DFT results

CrCdRbBr₆ in #149 | r2SCAN+U+rVV10 | ab-plane hole mass 4.7 m0 | m*h,∥c 33 m0
K2Zn2CrSe4 in C2/m | r2SCAN+rVV10 | mh at 9° to [100] 6.6 m0 | hole mass along the b-axis 28 m0 | hole effective mass mh* at 9° from the (001) normal 41 m0
FeCoLaCaO₆ in #7 | r2SCAN+U | mh at 4° to [100] 0.44 m0 | hole mass along the b-axis 0.56 m0 | hole effective mass mh* at 4° from the (001) normal 1.1 m0
K₃PO₃S in #11 | r2SCAN meta-GGA | hole mass along the b-axis 6.3 m0 | mh at 16° to [100] 22 m0